DFT results

Task: estimate the MS0 result for the (010) surface of Ti2HgBr4 (C2/m) (d_slab = 5.2 Å).
Answer: electron affinity 3.47 eV

Q: What does HSEsol give for the (10-11) surface of ilmenite-type ZnGeO3 (R-3) (8.2 Å film)?
A: The electron affinity is 4.79 eV.

Q: What does TASK give for a sheet of SrPbZn2O2S2 (P3m1) (1 layer) (remark: doubtful)?
A: The electron affinity is 5.61 eV.

Q: What does PBEsol give for the (100) surface of Sc4GeO8 (C2/m) (d_slab = 10.1 Å)?
A: The electron affinity is 4.50 eV.

Q: What does r2SCAN+D3(BJ) give for a sheet of Bi2Se2Te (R3m) (3L) (remark: doubtful)?
A: The electron affinity is 4.43 eV.

Task: estimate the r2SCAN+SOC result for the (010) surface of ScPdP (Pnma) (d_slab = 7.6 Å).
Answer: electron affinity 3.78 eV

Q: What does HSE06 give for the (100) surface of SrS3 (Aea2) (10.1 Å film)?
A: The electron affinity is 2.98 eV.

Task: estimate the HSE06 result for the (001) surface of GdS2 (P21/c) (3.9 Å film).
Answer: electron affinity 3.36 eV

Task: estimate the HSE06 result for the (11-20) surface of LiRaFeF6 (P312) (8.0 Å film).
Answer: electron affinity 3.80 eV

Q: What does vdW-DF3-opt2 give for a sheet of SrTl2O2 (R-3m) (3 layers)?
A: The electron affinity is 3.38 eV.

Q: What does HSE06 give for the (11-20) surface of FrKI2 (R-3m) (13.0 Å film)?
A: The electron affinity is 1.64 eV.

Q: What does MS2 give for Cl substituting for S in a sheet of SrS2O6 (25% Cl) (remark: doubtful)?
A: The electron affinity is 5.05 eV.